S₆SnTaTi, atomically thin sheet, biaxially strained in plane by +3.6% by LDA (remark: doubtful) => work function 6.2 eV
PdS₄Se₂Ta₂, atomically thin sheet, biaxially strained in plane by +2% by PBEsol => work function 5.6 eV
TaTe₄W, atomically thin sheet, biaxially strained in plane by -1% by MS2 => work function 5.0 eV
C₂CoN₂S₂, atomically thin sheet, in-plane uniaxial ε = +1.5%, ⊥ shortest lattice translation by PBEsol => work function 4.9 eV
NbSe₂, atomically thin sheet, biaxially strained in plane by +1.2% by PBEsol => work function 5.7 eV
S₆Sn₂V, atomically thin sheet by PBEsol => work function 6.1 eV
PbTe₃Ti, atomically thin sheet by rev-vdW-DF2 => work function 5.1 eV
FeS, atomically thin sheet, in-plane uniaxial ε = +1.5%, ⊥ shortest lattice translation by LDA => work function 5.1 eV
Br₄CoCr₃S₄, atomically thin sheet, uniaxially strained by +2.4% along a shortest lattice vector by PBE => work function 5.8 eV
CuI₆Ni₂, atomically thin sheet by r2SCAN (remark: doubtful) => work function 5.7 eV
HfSeTe, sheet by PBE => work function 4.7 eV
HfNbTe4, sheet by PBEsol => work function 4.6 eV
YCI, sheet by PBEsol => work function 4.3 eV
TaSnSe4, sheet, +1.2% biaxial strain in its plane by PBEsol => work function 5.4 eV
BSb, atomically thin sheet by LDA => work function 4.1 eV
SnSeTe, sheet, on the lattice of MoSeTe by HSE06 (remark: doubtful: this k-mesh is coarse for a metal) => work function 5.9 eV
PSe₃Ti, atomically thin sheet, in the TiPS₃ lattice by LDA => work function 4.0 eV
FeMnSSe, atomically thin sheet, in-plane uniaxial ε = +2.4%, ⊥ shortest lattice translation by PBEsol (remark: doubtful) => work function 4.5 eV
C, sheet by PBEsol => work function 4.3 eV
PS₄Ti, atomically thin sheet by PBEsol => work function 5.0 eV
MoO₆Te, atomically thin sheet by PBE (remark: doubtful) => work function 9.3 eV
TaS2, sheet, -1.6% biaxial strain in its plane by PBE => work function 5.9 eV
HfWTe2Se2, sheet by HSE06 (remark: doubtful: this k-mesh is coarse for a metal) => work function 5.0 eV
Ga₂SeTe₂, atomically thin sheet, in the Sb₂SeTe₂ lattice by LDA => work function 5.6 eV